{"compound": "the reaction Ru(cod)(CO)3* → Ru(CO)3* + cod* on Ru(0001) precovered with 10.1 H per nm²", "system": "1.59 nm² cell, cod: 1,5-cyclooctadiene", "method": "optB88-vdW//rev-vdW-DF2", "remark": "the same calculation in rev-vdW-DF2 missed its lab check on clean surfaces' barriers; the search may have missed a lower arrangement of the layer; only an estimate, as no saddle converged", "ETS relative to the gas-phase reactant [eV]": -0.73, "ΔETS relative to the clean surface (gas-phase reference for both) [eV]": 0.99}
{"compound": "reaction Ir(MeCp)(chd)* → Ir(cyclo[CH2CHCHCHCHCH])(MeCp)* + H* on Ir(211) precovered with 7.7 NH per nm²", "system": "1.82 nm² cell, chd: 1,3-cyclohexadiene", "method": "RPBE//rev-vdW-DF2", "remark": "the barrier may be far too high, as the path may not begin at the reactant's lowest pose; the barrier may be too low, as DFT didn't follow the whole path; DFT didn't follow the whole path", "ETS relative to the gas-phase reactant [eV]": 2.89}
{"compound": "surface reaction MoO2Br2_ad → MoOBr2_ad + O_ad on Si-terminated MoSi2(112) (tetragonal phase) in the presence of 8.1 coadsorbed Cl per nm²", "system": "in-plane cell area 1.24 nm²", "method": "RPBE//rev-vdW-DF2", "remark": "the layer has a lower arrangement that the search missed; the surface itself rearranges; the layer rearranges into a higher form than its reference, and a lower one may exist; may include a further rebuilding of the surface; any barrier to entering the layer is left out", "ETS relative to the gas-phase reactant [eV]": 2.20}
{"compound": "reaction Rh(C2H4)2(acac)* → Rh(CH3C(O)CHC(CH2)O)(C2H4)2* + H* on Rh(211) precovered with 7.9 NH per nm²", "system": "1.78 nm² cell, acac: acetylacetonate", "method": "RPBE//rev-vdW-DF2", "ETS relative to the gas-phase reactant [eV]": 1.88}
{"compound": "the reaction CH3OH* → CH2OH* + H* on Mo(110) precovered with 1.1 PhMe per nm²", "system": "1.75 nm² cell", "method": "RPBE//rev-vdW-DF2", "remark": "any barrier to entering the layer is left out", "ETS relative to the gas-phase reactant [eV]": 0.80}
{"compound": "reaction AlH3(N(CH3)3)* → AlH2(N(CH3)3)* + H* on Al/Rh-terminated RhAl(110) precovered with 15.8 Rh per nm²", "system": "in-plane cell area 1.01 nm²", "method": "rev-vdW-DF2", "remark": "this method missed its lab check on clean surfaces' barriers", "ETS relative to the gas-phase reactant [eV]": -3.69}
{"compound": "splitting of surface-bound Si2H6 into surface-bound SiH3SiH2 and one hydrogen adatom on the nickel/silicon-terminated (010) face of NiSi (b the shortest axis, c the longest)", "method": "optB88-vdW//rev-vdW-DF2", "remark": "the same calculation in rev-vdW-DF2 missed its lab check; further bonds break past the saddle", "ETS relative to the gas-phase reactant [eV]": -1.13}
{"compound": "the reaction TaF5* → TaF4* + F* on Si-terminated TaSi2(10-12) precovered with 3.9 N(CH3)2 per nm²", "system": "1.53 nm² cell", "method": "RPBE//rev-vdW-DF2", "remark": "the layer rearranges into a higher form than its reference, and a lower one may exist", "ETS relative to the gas-phase reactant [eV]": 3.08}